Calculated properties

- LaNi₅P₃ (space group Cmcm), r2SCAN structure, axes a < c < b: HSE06 + Boltzmann transport with a constant mean free path (remark: the same calculation in r2SCAN missed its lab check) apparent carrier density from the size of the mean Hall coefficient at 295 K 3.50 ×10²² cm⁻³, Hall mobility at 295 K per nm of mean free path 0.984 cm²/(V s)
- amorphous Si₃N₄ surface with 4.3 NH₂ nm⁻² and 4.3 NH nm⁻², MoO2Br2 adsorbed on a full inhibitor layer of acetylacetone (enol) (bound by Hacac + NH2* → C5H7O2* + NH3; 3.4 per nm²), 1.16 nm² cell: r²SCAN+rVV10 (remark: not checked against measurements; one patch of a glass that a learned potential made; the slab has a lower form) molecular adsorption energy (negative if bound) -1.00 eV